First-principles data

## wurtzite AlN (space group P63mc), Y on Al's site next to Zn on Al's site, charge 0, spin 1/2, about Cs symmetry, nucleus: Al with 4 N at 1.85 to 1.89 Å, 1.87 Å from the atom with the most spin, mean of 2 alike
PBEsol on HSE06 geometries results
remark: the isotropic part lacks core polarization
isotropic ²⁷Al HFCC: -15.0 MHz
axial part b of the aluminum-27 hyperfine interaction (A∥ = A_iso + 2b): 0.41 MHz

## theta-Al2O3 (space group C2/m), Ga on Al's site next to a vacancy of O, charge +1, spin 1/2, on the Al site with 4 O at a mean 1.77 Å and the O site with 3 Al at a mean 1.83 Å, about Cs symmetry, nucleus: Al with 5 O at 1.83 to 1.96 Å, 3.36 Å from the atom with the most spin, mean of 2 alike
DD-PBE0 on HSE06 geometries results
remark: this charge is never the stable one; the isotropic part lacks core polarization
isotropic ²⁷Al HFCC: 14.0 MHz
axial part b of the aluminum-27 hyperfine interaction (A∥ = A_iso + 2b): 3.52 MHz